DFT results

[MACE-MPA-0 (machine-learned potential)] cubic TiTaRuCo in F-43m, pressurized to 2 GPa: volume = 14.6 Å³ per atom